DFT results

a free-standing (001) film of 6 cation layers cut from polar orthorhombic (Pca21) HfO2, polar axis c, with 1 × (NH2⁻ added on the positive face and H⁺ added on the negative face) per 26 Å² cell
functional: r²SCAN+rVV10
remark: not checked against measurements
effective coordination number in cation layer 1 (counted from the polarization's positive face): 5.5
effective coordination number in cation layer 2 (counted from the polarization's positive face): 6.8
effective coordination number in cation layer 3 (counted from the polarization's positive face): 6.8
effective coordination number in cation layer 4 (counted from the polarization's positive face): 6.8
effective coordination number in cation layer 5 (counted from the polarization's positive face): 6.7
effective coordination number in cation layer 6 (counted from the polarization's positive face): 5.8

O2 interstitial in melt-quenched amorphous InGaZnO4 (quench rate: 270 K/ps), at a site beside a void where it rests at charge 0 as a triplet O2 molecule, with O bonded to no metal, and O bonded to no metal, Fermi level at the conduction band minimum, against O2 gas
functional: HISS
remark: a learned potential made the glass; not checked against measurements, and a related check on crystals missed; without dispersion; one site in one model
formation energy (charge 0): 0.10 eV
formation energy (charge -1): -0.64 eV
formation energy (charge -2): -1.23 eV

decomposition of HCOOH* to COOH* + H* over Mo(110) in the presence of coadsorbed cyclopentadienyl (Cp) at 2.3 nm⁻², 1.75 nm² cell
functional: r²SCAN+rVV10//rev-vdW-DF2
remark: the same calculation in rev-vdW-DF2 missed its lab check on clean surfaces' barriers; any barrier to entering the layer is left out
energy of the transition state relative to the gas-phase reactant: -1.56 eV

atomic silicon adsorbed on rhodium (211) with silicon preadsorbed at 20.6 atoms/nm², 1.07 nm² cell
functional: RPBE//rev-vdW-DF2
remark: the same calculation in rev-vdW-DF2 missed its lab check on clean surfaces; the surface itself rearranges; the layer rearranges into a lower form than its reference; an adsorbed state may be short-lived; the layer has a lower arrangement that the search missed
formation energy (against SiH4(g) and H2(g)): 0.27 eV
change in adsorption energy from the clean surface (positive if weaker): 2.33 eV